Calculated properties

Compound  Symmetry  System  Functional  Remark  Result  observed
rhombohedral Li4AgInGe2  R-3m  -  PBEsol  -  E_f -0.26 eV/atom  -
ordered WSe1.5S0.5  -  two-dimensional (2D) nanosheet, isotropic in-plane strain of -2%  PET-OMAD-S (machine-learned potential)  without LO-TO splitting  highest-frequency Γ mode without LO–TO splitting 398 1/cm  -
hexagonal TaP  P-6m2  -  PBEsol  -  mass per unit volume 11.35 g/cc; average nearest-neighbor distance ⟨dNN⟩ 2.519 Å; cell parameter a 3.285 Å; unit-cell parameter c 3.316 Å; P-site bond length averaged over the 6 nearest neighbours 2.519 Å  TaP (tetragonal, I41md): density = 11.15 g/cm³
Ti4W3IrSi8  Pm  -  PBEsol  -  shortest Ir nearest-neighbour distance 2.475 Å; longest Ir bond length in the first coordination shell 2.595 Å  -
monoclinic NbTi3O8  P2/m  -  PBE  -  cell parameter a 4.705 Å; unit-cell edge length b 2.984 Å; unit-cell parameter c 9.420 Å; mass per unit volume 4.577 g/cc; average nearest-neighbor distance ⟨dNN⟩ 1.983 Å; conventional unit cell angle β 90.57 degrees  -
TiBiAl2O6  R3  -  PBEsol  -  total magnetic moment per atom 0.10 μ_B/atom  -
trigonal Zn5HgS6  P3m1  -  Stillinger-Weber (force field)  -  volume per atom 20.6 A^3/atom  -
Ag6GaSb  Pmm2  -2.25% uniaxial strain along [100]  r2SCAN  -  cell parameter a 4.621 Å; unit-cell edge length b 6.160 Å; unit-cell parameter c 5.103 Å; mass per unit volume 9.586 g/cc; average nearest-neighbor distance ⟨dNN⟩ 2.872 Å; shortest Ag nearest-neighbour distance 2.835 Å  -
tetragonal BaCoPtAs2  I-4m2  lattice fixed to that of BaCoNiAs2  PW91  doubtful  largest local magnetic moment (spin contribution) 0.944 μB  -
NiFe  Pm-3m  at 7.5 GPa  PBE  -  density of states N(E) averaged over approximately EF ± 0.2 eV 1.525 states/eV per atom; spin polarization ratio near the Fermi energy -81.20 %; largest local magnetic moment (spin contribution) 2.725 μB  Fe0.5Ni0.5 (alloy, Fm-3m) at ambient pressure: ordered moment = 2.6 μB (for Fe, neutron diffraction and magnetometry)
tetragonal SrCaVO4  I4mm  +2.25% shear deformation between [001] and [110]  PBE  -  total magnetic moment per atom 0.12 μ_B/atom  -
PdPtGeSi  Pm  at 5 GPa  PBE  -  longest Pt bond length in the first coordination shell 3.075 Å; change in cell volume -3.176 %  -